First-principles data

crystal & space group & system & method & result \\
\hline
Cr$_2$In$_4$SSe$_7$ & Cm & - & r2SCAN meta-GGA & volume 24.9 Å³/atom \\
Ca2ZrSnS6 & P21/c & (010) surface, 10.5 Å film & GGA-PBEsol & ionization energy 6.05 eV \\